Computed values

At the DFT (PBE) level, tetragonal Se2 Zr1 (P4<sub>2</sub>/nmc, no. 137) shows a lowest zone-center optical phonon frequency (negative if imaginary) of -48.90 1/cm.
According to DFT (PBE), hexagonal Ag1 Al1 (P-6m2, no. 187) has a lowest zone-center optical phonon frequency (negative if imaginary) of 125.9 1/cm.